Relaxed structures from a DFT study of Hf on Si's site near the interface of HfO2 on Si(001)

They can include metastable forms and reference structures, such as a clean host or a free molecule. Learned potentials proposed many of the starting structures, and made any amorphous part.

A periodic cell (H4Hf40O90Si103), relaxed in HSE06:
237
Lattice="10.8885 0 0 0 10.8885 0 -0.3885 -0.5417 31.6355" pbc="T T T"
O 1.26 4.222 0.299
Si 0.472 10.45 0.312
Si 2.45 3.124 0.61
Si 7.813 8.496 0.596
Si 7.51 3.423 0.742
Si 5.874 5.149 0.731
Si 0.055 5.283 0.662
Si 2.648 8.323 0.716
Si 5.586 0.112 0.786
O 6.969 9.97 0.916
Si 9.807 9.288 1.567
Si 1.28 1.357 1.713
Si 1.264 6.862 1.95
Si 9.383 4.133 1.969
Si 4.032 4.222 1.951
Si 6.749 6.898 2
Si 4.077 9.611 2.009
Si 6.589 1.783 2.05
Hf 7.957 10.638 2.822
Si 2.601 0.079 3.234
Si 10.734 2.624 3.183
Si 2.628 5.512 3.288
Si 10.792 8.14 3.331
Si 8.091 5.526 3.359
Si 5.33 8.176 3.383
Si 5.192 2.889 3.464
Si 1.225 4.055 4.528
Si 9.334 1.304 4.552
Si 1.233 9.595 4.614
Si 3.905 1.385 4.693
Si 6.68 4.182 4.712
Si 3.931 6.838 4.696
Si 9.428 6.84 4.723
Si 6.676 9.491 4.778
Si 8.048 2.717 5.949
Si 5.29 0.017 6.019
Si 10.721 0.035 5.962
Si 2.538 2.751 5.998
Si 10.795 5.413 5.967
Si 2.562 8.217 5.997
Si 5.301 5.501 6.062
Si 8.046 8.156 6.084
Si 1.185 1.373 7.338
Si 6.673 1.382 7.341
Si 9.395 4.078 7.312
Si 1.226 6.805 7.346
Si 3.925 4.095 7.363
Si 6.671 6.826 7.415
Si 3.927 9.55 7.359
Si 9.404 9.554 7.371
Si 2.554 0.015 8.676
Si 8.012 0.007 8.714
Si 5.292 2.718 8.703
Si 10.73 2.732 8.691
Si 8.043 5.43 8.681
Si 2.575 5.454 8.727
Si 5.281 8.188 8.715
Si 10.736 8.157 8.706
Si 3.901 1.351 10.045
Si 9.378 1.38 10.048
Si 6.674 4.098 10.024
Si 1.225 9.527 10.03
Si 1.195 4.075 10.068
Si 3.951 6.809 10.075
Si 9.373 6.782 10.061
Si 6.625 9.535 10.071
Si -0.127 0.013 11.364
Si 5.233 -0.008 11.413
Si 2.55 2.7 11.419
Si 8.027 2.763 11.379
Si 5.315 5.419 11.403
Si 10.732 5.431 11.434
Si 7.954 8.108 11.387
Si 2.572 8.174 11.395
Si 6.583 1.449 12.649
Si 9.358 9.514 12.602
Si 3.942 4.053 12.739
Si 1.249 6.789 12.744
Si 1.197 1.342 12.808
Si 9.371 4.076 12.812
Si 6.629 6.747 12.825
Si 3.887 9.505 12.81
Si 7.982 0.056 13.813
Si 10.687 8.161 13.96
Si 5.266 2.711 14.14
Si 2.647 5.425 14.102
Si 2.538 -0.017 14.199
Si -0.129 2.736 14.178
Si 7.993 5.378 14.212
Si 5.214 8.092 14.15
Si 6.674 9.604 15.147
Si 9.231 1.329 15.298
Si 9.465 6.775 15.402
Si 1.117 9.425 15.425
Si 1.309 4.101 15.512
Si 3.956 1.315 15.56
Si 6.591 4.029 15.605
Si 3.917 6.729 15.64
Si 8.096 8.339 16.413
Si 10.309 10.594 16.533
Si 1.972 7.62 16.645
Si 5.538 -0.011 16.735
Si 0.329 5.872 16.698
Si 7.667 2.291 16.777
Si 2.903 2.968 16.882
Si 5.132 5.2 17.088
O 9.163 9.482 17.18
O 6.619 1.11 17.315
O 6.958 7.65 17.304
O 4.021 4.018 17.571
O 4.977 9.894 17.942
O 10.562 0.417 17.997
H 8.361 2.828 17.971
H 2.141 8.047 18.05
O -0.039 5.415 18.202
O 2.348 2.326 18.283
O 5.727 5.751 18.513
Hf 5.953 7.987 19.006
Hf 9.199 10.209 19.271
Hf 0.965 1.374 19.418
O 7.697 8.956 19.384
O 3.88 7.868 19.539
O 1.641 10.275 19.499
Hf 3.643 9.971 19.668
O 10.547 2.817 19.752
O 8.544 6.129 19.817
O 8.052 0.865 19.854
O 4.278 1.038 19.925
Hf 10.077 4.835 19.922
O 5.927 2.983 20.001
Hf 3.893 3.15 20.139
O 10.088 8.722 20.261
O 2.44 4.537 20.448
Hf 6.793 4.94 20.401
O 8.464 3.749 20.59
O 5.456 9.709 20.581
O 10.458 0.355 20.745
Hf 6.206 0.891 20.731
O 6.491 7.115 20.722
O 2.043 1.948 21.028
O 4.775 5.034 20.999
Hf 3.294 6.582 21.085
Hf 8.363 7.82 21.138
Hf 9.177 1.992 21.325
Hf 0.816 9.541 21.426
O 0.305 5.24 21.504
O 1.475 7.611 21.534
O 2.9 10.05 21.595
O 7.59 9.849 21.86
O 7.29 1.914 22.136
O 3.993 2.862 22.184
Hf 1.621 3.77 22.238
O 4.375 7.637 22.271
O 6.859 4.92 22.443
O 9.096 6.309 22.382
O -0.266 2.786 22.525
O 5.223 0.459 22.598
Hf 3.183 0.859 22.671
Hf 5.668 9.064 22.689
O 10.126 8.686 22.798
O 3 5.396 22.888
Hf 0.118 6.721 22.958
O 1.004 -0.321 23.243
Hf 4.982 4.486 23.164
O 7.38 7.926 23.224
O 9.171 0.738 23.385
O 1.995 2.208 23.627
Hf 8.578 9.716 23.676
Hf 0.171 1.437 24.047
Hf 6.771 1.468 24.046
O 0.823 4.995 24.014
Hf 7.793 5.966 23.977
O 5.966 3.211 24.316
O 1.596 7.668 24.293
O 3.274 -0.268 24.419
O 6.617 10.334 24.392
O 5.682 5.949 24.463
O 4.928 8.544 24.679
O 9.885 6.596 24.796
Hf 2.574 5.926 24.888
O 3.631 4.181 25.054
O 8.498 4.373 25.183
Hf 1.612 9.546 25.154
O 0.207 2.809 25.508
O 5.107 1.327 25.584
O 7.949 1.486 25.745
Hf 10.46 4.744 25.728
O 8.8 9.563 25.664
O 0.713 0.37 25.751
O 7.6 6.982 25.818
Hf 4.782 10.249 25.787
Hf 5.617 7.208 26.033
Hf 4.321 2.954 26.406
O 3.608 6.763 26.446
O 1.366 5.564 26.482
Hf 9.373 7.718 26.512
O 0.296 8.685 26.621
O 3.05 9.418 26.655
Hf 7.755 3.265 26.846
O 5.886 4.127 26.875
O 6.157 9.144 26.959
Hf 7.998 -0.135 27.25
Hf 0.454 1.784 27.325
O 9.744 3.347 27.331
O 2.471 2.637 27.353
O 9.882 5.948 27.482
O 9.806 0.438 27.826
O 4.457 0.278 27.949
O 7.127 1.691 28.026
Hf 2.245 6.527 28.04
O 6.021 6.691 28.082
O 8.887 8.826 28.171
O 1.409 0.149 28.474
O 3.618 5.197 28.642
Hf -0.109 9.65 28.616
Hf 3.044 9.832 28.597
O 7.783 4.33 28.718
O 4.717 2.903 28.797
O 1.616 8.338 28.838
Hf 5.778 4.837 28.875
Hf 10.049 4.573 29.012
Hf 6.324 8.471 29.04
O 6.962 -0.488 29.064
O 0.483 2.897 29.081
Hf 2.456 3.534 29.189
O 1.159 5.27 29.162
Hf 5.649 1.103 29.271
O 4.418 8.619 29.373
O 10.351 10.149 30.48
O 7.203 7.714 30.662
O 2.768 2.392 30.789
O 5.355 4.99 30.795
O 4.939 0.103 30.907
H 7.299 2.405 30.94
O 9.81 5.119 30.906
H 2.949 6.99 31.294
O 1.422 9.003 31.623

A periodic cell (H4Hf40O90Si103), relaxed in HSE06:
237
Lattice="10.8885 0 0 0 10.8885 0 -0.3885 -0.5417 31.6355" pbc="T T T"
O 1.518 9.392 0.105
O 1.141 4.091 0.327
Si 7.576 8.314 0.327
Si 0.237 10.386 0.351
Si 5.223 10.611 0.358
Si 2.378 3.05 0.58
Si 10.83 5.14 0.678
Si 2.427 8.173 0.719
Si 7.376 3.176 0.755
Si 5.792 5.006 0.75
Si 9.409 9.282 1.506
Si 1.202 1.266 1.709
Si 6.196 1.385 1.693
Si 3.927 4.148 1.948
Si 6.673 6.808 1.929
Si 3.92 9.452 1.948
Si 9.261 3.978 1.982
Si 1.106 6.735 1.98
Hf 8.377 0.468 2.707
Si 2.554 0.017 3.205
Si 10.712 2.579 3.231
Si 10.627 8.158 3.218
Si 5.155 2.718 3.31
Si 2.592 5.501 3.297
Si 8.047 5.487 3.315
Si 5.376 8.214 3.302
Si 6.854 9.738 4.409
Si 1.16 9.538 4.544
Si 1.201 4.046 4.556
Si 6.632 4.082 4.59
Si 3.958 6.865 4.634
Si 3.874 1.327 4.656
Si 9.369 6.836 4.675
Si 9.416 1.37 4.852
Si 5.362 -0.011 5.884
Si 10.761 5.439 5.944
Si 2.546 8.202 5.938
Si 7.989 8.269 5.907
Si 10.795 -0.035 6.046
Si 2.538 2.721 5.977
Si 8.002 2.795 6.021
Si 5.285 5.454 5.968
Si 6.642 1.364 7.317
Si 3.918 4.089 7.326
Si 9.385 4.138 7.336
Si 1.224 6.805 7.315
Si 6.663 6.865 7.271
Si 9.367 9.516 7.348
Si 3.958 9.553 7.26
Si 1.226 1.367 7.363
Si 8.027 5.517 8.641
Si 5.271 8.172 8.639
Si 2.619 0.011 8.651
Si 8.004 0.005 8.688
Si 5.287 2.724 8.68
Si 10.725 2.738 8.672
Si 2.569 5.448 8.696
Si 10.733 8.152 8.683
Si 3.92 1.36 10.044
Si 9.374 1.383 10.025
Si 6.676 4.134 9.974
Si 3.951 6.813 10.035
Si 1.243 9.536 9.987
Si 6.613 9.522 10.027
Si 1.194 4.077 10.051
Si 9.375 6.804 10.06
Si -0.112 0.021 11.334
Si 8.028 2.789 11.342
Si 5.25 -0.009 11.398
Si 2.553 2.706 11.407
Si 5.315 5.432 11.377
Si 10.734 5.437 11.42
Si 7.954 8.131 11.376
Si 2.577 8.18 11.367
Si 6.6 1.463 12.627
Si 9.368 9.532 12.588
Si 3.949 4.065 12.723
Si 1.256 6.8 12.727
Si 1.202 1.349 12.796
Si 9.374 4.084 12.798
Si 6.633 6.759 12.808
Si 3.892 9.511 12.792
Si 8.002 0.079 13.807
Si 10.695 8.172 13.951
Si 5.277 2.721 14.124
Si 2.655 5.439 14.091
Si 5.224 8.107 14.14
Si 2.546 -0.01 14.19
Si -0.12 2.748 14.168
Si 8.001 5.394 14.2
Si 6.688 9.621 15.139
Si 9.249 1.343 15.304
Si 9.474 6.79 15.401
Si 1.122 9.436 15.422
Si 3.968 1.327 15.55
Si 1.319 4.116 15.505
Si 6.598 4.045 15.595
Si 3.928 6.741 15.631
Si 8.109 8.362 16.419
Si 10.323 -0.279 16.551
Si 1.984 7.63 16.642
Si 5.552 0.005 16.735
Si 0.337 5.881 16.706
Si 7.68 2.312 16.771
Si 2.914 2.98 16.878
Si 5.145 5.217 17.092
O 9.174 9.499 17.188
O 6.634 1.13 17.303
O 6.97 7.677 17.308
O 4.032 4.033 17.551
O 4.997 9.918 17.947
O 10.583 0.425 18.015
H 8.369 2.852 17.968
H 2.173 8.06 18.044
O -0.028 5.423 18.208
O 2.349 2.333 18.267
O 5.738 5.765 18.516
Hf 5.98 8.001 19.027
Hf 9.222 10.229 19.301
Hf 0.994 1.398 19.442
O 7.726 8.965 19.401
O 1.674 10.302 19.522
O 3.911 7.898 19.56
Hf 3.679 10.002 19.692
O 10.569 2.834 19.771
O 8.576 6.137 19.847
O 8.075 0.887 19.887
O 4.317 1.068 19.938
O 5.964 3.008 20.04
Hf 10.112 4.85 19.952
Hf 3.93 3.175 20.194
O 10.112 8.747 20.297
Hf 6.83 4.953 20.446
O 2.479 4.567 20.475
O 8.502 3.767 20.64
O 5.495 9.736 20.602
O 6.521 7.121 20.735
O 10.486 0.378 20.764
Hf 6.233 0.913 20.772
O 2.079 1.98 21.048
O 4.811 5.06 21.039
Hf 3.331 6.619 21.122
Hf 8.385 7.842 21.168
Hf 9.206 2.005 21.37
O 0.342 5.269 21.532
Hf 0.851 9.576 21.459
O 1.512 7.642 21.56
O 2.939 10.069 21.613
O 7.636 9.864 21.88
O 7.315 1.927 22.194
O 4.024 2.89 22.223
Hf 1.66 3.809 22.274
O 4.419 7.668 22.305
O 9.139 6.341 22.413
O -0.227 2.82 22.547
O 6.897 4.918 22.491
O 5.237 0.472 22.628
Hf 3.192 0.865 22.719
Hf 5.708 9.101 22.734
O 10.187 8.727 22.844
O 3.028 5.447 22.916
Hf 0.16 6.759 22.988
O 1.071 -0.245 23.243
Hf 5 4.532 23.202
O 7.419 7.944 23.239
O 9.231 0.755 23.401
O 2.037 2.253 23.663
Hf 8.618 9.745 23.711
Hf 7.847 5.986 24.015
Hf 0.208 1.481 24.076
Hf 6.77 1.476 24.105
O 0.864 5.039 24.057
O 1.63 7.724 24.324
O 5.904 3.213 24.401
O 6.673 10.344 24.395
O 3.304 -0.26 24.463
O 5.751 5.965 24.503
O 4.98 8.57 24.729
O 9.936 6.632 24.835
Hf 2.601 5.997 24.943
O 3.656 4.255 25.053
O 8.548 4.398 25.245
Hf 1.647 9.579 25.23
O 0.255 2.857 25.537
O 5.137 1.295 25.604
O 8.824 9.592 25.705
O 0.735 0.408 25.774
O 7.972 1.496 25.779
Hf 10.529 4.8 25.778
O 7.663 7.026 25.828
Hf 4.764 10.24 25.874
Hf 5.687 7.231 26.073
Hf 4.403 2.997 26.332
O 3.679 6.813 26.466
O 1.429 5.669 26.559
Hf 9.416 7.752 26.56
O 0.323 8.735 26.672
O 3.035 9.473 26.741
Hf 7.836 3.25 26.893
O 5.961 4.107 26.924
O 6.197 9.142 27.045
Hf 8.021 -0.178 27.329
Hf 0.51 1.818 27.346
O 2.56 2.675 27.332
O 9.82 3.386 27.377
O 9.915 5.985 27.524
O 9.828 0.497 27.845
O 4.505 0.254 27.929
O 7.114 1.64 28.06
Hf 2.429 6.658 28.137
O 6.125 6.666 28.076
O 8.93 8.894 28.2
O 1.45 0.202 28.51
O 3.732 5.221 28.648
Hf -0.063 9.707 28.643
O 7.846 4.277 28.759
Hf 3.093 9.893 28.781
O 4.765 2.893 28.853
Hf 5.884 4.835 28.908
O 1.602 8.433 28.947
Hf 10.171 4.621 29.033
O 0.586 2.96 29.082
O 4.245 8.259 29.111
Hf 6.24 8.411 29.137
Hf 2.564 3.576 29.162
O 1.273 5.345 29.2
O 6.909 10.352 29.191
Hf 5.633 1.091 29.27
O 7.353 7.277 30.436
O 4.306 -0.223 30.532
O 10.281 10.216 30.495
O 2.76 2.414 30.793
O 5.348 4.863 30.825
H 7.312 2.354 30.929
O 9.775 5.068 30.928
H 2.732 6.921 31.245
O 6.01 8.96 31.562

A periodic cell (H4Hf40O90Si103, charge -1, net moment 1 μB), relaxed in HSE06:
237
Lattice="10.8885 0 0 0 10.8885 0 -0.3885 -0.5417 31.6355" pbc="T T T"
O 1.605 9.432 0.059
O 1.183 4.131 0.312
Si 7.629 8.312 0.302
Si 0.304 10.403 0.334
Si 5.293 10.664 0.367
Si 2.41 3.072 0.575
Si 7.409 3.297 0.658
Si 5.788 5.059 0.719
Si -0.009 5.195 0.678
Si 2.485 8.214 0.723
Si 9.476 9.282 1.433
Si 6.365 1.454 1.605
Si 1.233 1.292 1.692
Si 9.287 4.023 1.924
Si 6.69 6.832 1.923
Si 3.965 4.144 1.953
Si 1.147 6.776 1.987
Si 3.969 9.493 1.956
Hf 8.054 -0.02 2.943
Si 2.557 0.019 3.198
Si 10.718 2.596 3.159
Si 10.609 8.164 3.207
Si 5.211 2.664 3.263
Si 2.589 5.472 3.295
Si 8.045 5.474 3.293
Si 5.314 8.136 3.308
Si 1.189 4.023 4.521
Si 1.145 9.537 4.532
Si 3.892 1.314 4.637
Si 6.639 4.049 4.57
Si 9.413 1.362 4.678
Si 3.92 6.813 4.652
Si 9.364 6.813 4.664
Si 6.653 9.491 4.668
Si 10.749 5.403 5.929
Si 2.514 8.183 5.935
Si 5.268 -0.042 5.979
Si 10.741 -0.021 5.987
Si 2.529 2.698 5.95
Si 8.014 2.725 5.962
Si 5.283 5.407 5.962
Si 7.986 8.14 6.015
Si 1.201 1.335 7.334
Si 6.639 1.342 7.312
Si 3.904 4.054 7.318
Si 9.364 4.084 7.31
Si 1.198 6.777 7.31
Si 6.64 6.767 7.338
Si 3.885 9.514 7.319
Si 9.364 9.505 7.34
Si 2.557 -0.015 8.677
Si 7.991 -0.023 8.686
Si 5.276 2.691 8.676
Si 10.716 2.708 8.656
Si 2.557 5.423 8.687
Si 8.017 5.432 8.67
Si 5.251 8.135 8.654
Si 10.716 8.131 8.681
Si 3.899 1.329 10.038
Si 9.364 1.356 10.02
Si 1.18 4.05 10.041
Si 6.656 4.078 10.001
Si 3.93 6.779 10.045
Si 1.206 9.504 10.013
Si 6.6 9.494 10.025
Si 9.358 6.77 10.051
Si -0.14 -0.004 11.349
Si 5.234 -0.036 11.395
Si 2.54 2.682 11.402
Si 8.018 2.746 11.356
Si 5.301 5.402 11.385
Si 10.723 5.413 11.415
Si 7.941 8.1 11.371
Si 2.561 8.153 11.375
Si 6.585 1.427 12.636
Si 9.345 9.504 12.596
Si 3.932 4.038 12.727
Si 1.24 6.774 12.731
Si 1.189 1.327 12.796
Si 9.364 4.061 12.798
Si 6.62 6.734 12.809
Si 3.881 9.487 12.794
Si 7.985 0.049 13.819
Si 10.683 8.152 13.955
Si 5.267 2.699 14.126
Si 2.643 5.417 14.093
Si 5.215 8.085 14.143
Si 2.537 -0.029 14.191
Si -0.129 2.728 14.169
Si 7.992 5.374 14.201
Si 6.676 9.596 15.152
Si 9.24 1.323 15.303
Si 9.463 6.772 15.405
Si 1.112 9.419 15.424
Si 1.308 4.097 15.508
Si 3.959 1.309 15.553
Si 6.588 4.028 15.596
Si 3.916 6.721 15.631
Si 8.107 8.347 16.429
Si 1.976 7.614 16.644
Si 10.318 10.597 16.555
Si 5.545 -0.007 16.739
Si 0.329 5.866 16.706
Si 7.674 2.298 16.77
Si 2.908 2.967 16.875
Si 5.137 5.205 17.095
O 9.171 9.487 17.197
O 6.628 1.116 17.308
O 6.972 7.659 17.323
O 4.026 4.018 17.556
O 10.578 0.419 18.018
H 8.364 2.839 17.965
H 2.166 8.039 18.048
O 4.994 9.909 17.955
O -0.034 5.418 18.213
O 2.336 2.323 18.262
O 5.725 5.758 18.519
Hf 5.974 8.005 19.029
Hf 9.215 10.235 19.307
Hf 0.988 1.403 19.446
O 7.718 8.973 19.402
O 1.673 10.308 19.529
O 3.908 7.908 19.565
Hf 3.679 10.014 19.701
O 10.565 2.84 19.772
O 8.074 0.899 19.891
O 4.32 1.079 19.935
O 8.574 6.143 19.851
O 5.965 3.017 20.049
Hf 10.109 4.857 19.96
Hf 3.93 3.186 20.201
O 10.106 8.756 20.305
O 2.481 4.58 20.473
Hf 6.83 4.96 20.453
O 8.502 3.774 20.648
O 5.495 9.747 20.609
O 6.518 7.125 20.733
O 10.484 0.385 20.768
Hf 6.234 0.925 20.781
O 2.08 1.994 21.046
O 4.813 5.072 21.046
Hf 3.335 6.633 21.129
Hf 8.378 7.853 21.173
Hf 9.207 2.011 21.379
O 0.344 5.286 21.532
Hf 0.853 9.589 21.465
O 1.516 7.656 21.557
O 2.942 10.082 21.62
O 7.642 9.88 21.877
O 7.318 1.936 22.203
O 4.023 2.906 22.226
Hf 1.663 3.826 22.276
O 4.423 7.684 22.311
O 9.143 6.359 22.416
O -0.225 2.837 22.545
O 6.902 4.933 22.496
O 5.234 0.486 22.629
Hf 3.191 0.881 22.727
Hf 5.709 9.125 22.745
O 3.028 5.46 22.917
O 10.198 8.747 22.851
Hf 0.165 6.776 22.992
O 1.08 -0.218 23.241
Hf 5.003 4.553 23.211
O 7.423 7.962 23.237
O 9.241 0.773 23.4
O 2.038 2.278 23.663
Hf 8.623 9.764 23.713
Hf 7.855 6.001 24.023
Hf 0.213 1.504 24.083
Hf 6.783 1.5 24.124
O 0.866 5.057 24.056
O 1.64 7.746 24.314
O 5.902 3.232 24.398
O 6.687 10.371 24.387
O 3.313 -0.224 24.47
O 5.762 5.991 24.502
O 4.988 8.61 24.729
O 9.944 6.654 24.835
Hf 2.605 6.019 24.947
O 3.671 4.285 25.066
Hf 1.654 9.6 25.233
O 8.558 4.422 25.255
O 0.262 2.883 25.538
O 5.158 1.323 25.63
O 8.825 9.618 25.705
O 0.747 0.435 25.773
O 7.987 1.526 25.784
Hf 10.54 4.827 25.787
O 7.674 7.055 25.824
Hf 4.762 10.272 25.895
Hf 5.699 7.265 26.072
Hf 4.426 3.033 26.357
O 3.687 6.862 26.442
O 1.441 5.7 26.56
Hf 9.427 7.779 26.562
O 0.328 8.761 26.645
O 3.034 9.511 26.744
Hf 7.859 3.275 26.925
O 5.995 4.14 26.924
O 6.195 9.167 27.047
Hf 8.031 -0.157 27.342
O 2.579 2.693 27.331
Hf 0.53 1.848 27.352
O 9.846 3.426 27.387
O 9.934 6.02 27.527
O 9.839 0.533 27.84
O 4.517 0.268 27.949
O 7.132 1.658 28.072
Hf 2.48 6.702 28.14
O 6.126 6.701 28.065
O 8.95 8.926 28.196
O 1.466 0.236 28.502
O 3.765 5.221 28.566
Hf -0.05 9.739 28.639
O 4.792 2.91 28.835
O 7.86 4.309 28.769
Hf 3.094 9.923 28.803
Hf 5.904 4.877 28.918
O 1.597 8.464 28.926
Hf 10.229 4.668 29.043
O 0.62 2.996 29.08
O 4.202 8.232 29.069
Hf 2.6 3.603 29.163
O 1.324 5.382 29.203
Hf 6.207 8.432 29.159
O 6.918 10.364 29.187
Hf 5.652 1.113 29.296
O 7.314 7.248 30.401
O 4.327 -0.25 30.513
O 10.331 10.244 30.479
O 2.793 2.43 30.78
H 7.278 2.503 30.809
O 5.248 4.941 30.796
O 9.836 5.135 30.917
H 2.783 6.925 31.266
O 6.041 8.965 31.533

A periodic cell (H4Hf40O90Si103, charge -1, net moment 1 μB), relaxed in HSE06:
237
Lattice="10.8885 0 0 0 10.8885 0 -0.3885 -0.5417 31.6355" pbc="T T T"
O 1.748 9.538 0.025
O 1.192 4.169 0.299
Si 0.407 10.454 0.344
Si 7.736 8.465 0.531
Si 2.423 3.116 0.602
Si 5.375 10.803 0.573
Si 7.431 3.426 0.666
Si 5.818 5.188 0.725
Si 0.015 5.252 0.675
Si 2.555 8.29 0.745
O 6.827 9.912 0.741
Si 9.669 9.298 1.51
Si 1.251 1.351 1.724
Si 6.312 1.704 1.701
Si 9.31 4.094 1.94
Si 3.969 4.255 1.941
Si 1.179 6.839 1.974
Si 6.725 6.904 2.005
Si 4.001 9.545 2.04
Hf 7.809 10.714 2.697
Si 2.553 0.063 3.238
Si 10.683 2.609 3.174
Si 5.15 2.826 3.341
Si 2.571 5.518 3.298
Si 8.052 5.507 3.339
Si 10.686 8.166 3.279
Si 5.302 8.153 3.392
Si 9.264 1.258 4.496
Si 1.17 4.049 4.519
Si 6.639 4.114 4.634
Si 1.164 9.575 4.587
Si 3.88 1.375 4.662
Si 3.891 6.828 4.693
Si 9.377 6.842 4.699
Si 6.648 9.523 4.719
Si 10.666 0.029 5.934
Si 8.02 2.693 5.913
Si 5.257 0.007 5.998
Si 2.504 2.74 5.97
Si 10.75 5.42 5.951
Si 5.267 5.45 6.01
Si 2.512 8.211 5.98
Si 7.99 8.168 6.043
Si 1.146 1.361 7.309
Si 6.639 1.375 7.322
Si 3.89 4.079 7.344
Si 9.349 4.072 7.287
Si 1.188 6.8 7.336
Si 3.883 9.549 7.337
Si 9.362 9.542 7.35
Si 6.631 6.806 7.364
Si 2.518 0.014 8.661
Si 7.98 0.003 8.697
Si 5.264 2.712 8.688
Si 10.698 2.73 8.664
Si 2.546 5.448 8.71
Si 8.007 5.432 8.658
Si 5.245 8.173 8.678
Si 10.701 8.156 8.693
Si 3.873 1.346 10.032
Si 9.352 1.377 10.032
Si 6.646 4.098 10.008
Si 9.342 6.779 10.047
Si 1.195 9.526 10.02
Si 6.594 9.522 10.045
Si 1.166 4.069 10.05
Si 3.924 6.806 10.059
Si 5.212 -0.014 11.398
Si 10.738 0.015 11.356
Si 2.527 2.7 11.408
Si 8.006 2.766 11.365
Si 5.293 5.422 11.393
Si 10.71 5.432 11.42
Si 7.93 8.111 11.375
Si 2.55 8.176 11.384
Si 6.568 1.446 12.638
Si 9.337 9.514 12.597
Si 3.922 4.054 12.73
Si 1.229 6.79 12.735
Si 1.18 1.343 12.803
Si 9.353 4.078 12.805
Si 6.61 6.751 12.818
Si 3.869 9.505 12.804
Si 7.971 0.062 13.814
Si 10.674 8.165 13.96
Si 5.254 2.715 14.132
Si 2.633 5.431 14.097
Si 5.202 8.1 14.15
Si 2.525 -0.013 14.199
Si -0.139 2.742 14.174
Si 7.982 5.388 14.207
Si 6.667 9.61 15.15
Si 9.228 1.333 15.302
Si 9.456 6.781 15.408
Si 1.103 9.43 15.43
Si 1.302 4.108 15.513
Si 3.95 1.321 15.559
Si 6.581 4.038 15.599
Si 3.907 6.733 15.639
Si 8.096 8.354 16.423
Si 10.304 10.604 16.553
Si 5.54 0.003 16.739
Si 0.322 5.875 16.708
Si 1.965 7.624 16.65
Si 7.665 2.306 16.772
Si 2.902 2.978 16.883
Si 5.133 5.212 17.097
O 9.156 9.496 17.196
O 6.62 1.126 17.315
O 6.956 7.662 17.309
O 4.025 4.024 17.573
O 10.565 0.421 18.019
H 8.357 2.847 17.967
O 4.99 9.914 17.953
H 2.147 8.048 18.055
O -0.037 5.415 18.214
O 2.343 2.338 18.281
O 5.729 5.761 18.521
Hf 5.975 7.999 19.024
Hf 9.204 10.23 19.307
Hf 0.98 1.393 19.439
O 7.721 8.956 19.391
O 1.673 10.304 19.519
O 3.911 7.909 19.554
Hf 3.679 10.009 19.693
O 10.556 2.829 19.771
O 8.566 6.128 19.837
O 8.062 0.894 19.897
O 4.304 1.077 19.933
O 5.954 3.01 20.045
Hf 10.104 4.844 19.952
Hf 3.91 3.184 20.158
O 10.111 8.747 20.286
Hf 6.829 4.955 20.445
O 2.472 4.576 20.453
O 8.494 3.762 20.645
O 5.499 9.752 20.603
O 6.52 7.122 20.736
O 10.478 0.375 20.768
Hf 6.219 0.946 20.776
O 2.062 1.981 21.043
O 4.806 5.07 21.026
Hf 3.326 6.631 21.109
Hf 8.388 7.84 21.165
Hf 9.204 2.002 21.379
O 0.344 5.265 21.523
O 1.51 7.643 21.536
Hf 0.848 9.576 21.455
O 2.934 10.07 21.613
O 7.673 9.837 21.857
O 7.318 1.928 22.213
O 3.993 2.913 22.194
Hf 1.668 3.81 22.265
O 4.423 7.674 22.298
O 9.143 6.329 22.402
O -0.225 2.823 22.549
O 6.895 4.902 22.492
O 5.229 0.482 22.619
Hf 3.192 0.87 22.71
Hf 5.725 9.106 22.717
O 10.199 8.716 22.829
O 3.012 5.471 22.887
Hf 0.165 6.753 22.974
O 1.069 -0.238 23.243
Hf 4.978 4.551 23.169
O 7.428 7.933 23.235
O 9.237 0.76 23.409
O 2.044 2.26 23.663
Hf 8.635 9.741 23.704
O 0.865 5.039 24.05
Hf 7.867 5.973 24.016
Hf 0.216 1.492 24.083
Hf 6.806 1.47 24.138
O 1.634 7.743 24.293
O 6.713 10.351 24.335
O 5.789 3.158 24.367
O 3.316 -0.223 24.472
O 5.778 5.948 24.497
O 4.998 8.597 24.714
O 9.947 6.624 24.824
Hf 2.589 6.026 24.93
O 3.649 4.298 24.99
Hf 1.65 9.592 25.227
O 8.551 4.392 25.273
O 0.28 2.867 25.548
O 5.227 1.256 25.683
O 8.831 9.597 25.698
O 0.758 0.425 25.772
O 7.998 1.515 25.801
Hf 10.543 4.806 25.788
O 7.689 7.034 25.813
Hf 4.743 10.238 25.904
Hf 5.713 7.235 26.038
Hf 4.442 3.019 26.215
O 3.702 6.847 26.417
O 1.451 5.684 26.553
Hf 9.446 7.761 26.553
O 0.338 8.749 26.623
O 3.022 9.514 26.763
O 5.969 4.049 26.934
Hf 7.876 3.253 26.979
O 6.199 9.145 27.001
Hf 8.06 -0.169 27.343
O 2.669 2.645 27.32
Hf 0.559 1.825 27.354
O 9.873 3.413 27.414
O 9.961 6.004 27.533
O 9.868 0.517 27.84
O 4.539 0.208 28.035
O 7.171 1.629 28.113
Hf 2.524 6.684 28.135
O 6.172 6.671 28.057
O 8.983 8.896 28.189
O 1.487 0.21 28.518
O 3.8 5.164 28.513
Hf -0.046 9.714 28.658
O 7.837 4.297 28.776
Hf 3.087 9.891 28.837
Hf 5.883 4.825 28.94
O 1.58 8.429 28.913
Hf 10.332 4.665 29.05
O 4.138 8.141 28.977
Hf 6.135 8.432 29.048
O 4.86 2.878 29.06
O 0.691 2.974 29.062
Hf 2.679 3.544 29.164
O 1.394 5.357 29.22
O 6.98 10.311 29.158
Hf 5.716 1.059 29.36
O 10.362 10.24 30.495
O 4.574 -0.49 30.569
O 7.026 7.609 30.604
O 2.784 2.384 30.805
H 7.302 2.525 30.843
O 5.269 5.097 30.806
O 9.862 5.163 30.893
H 2.868 6.982 31.311
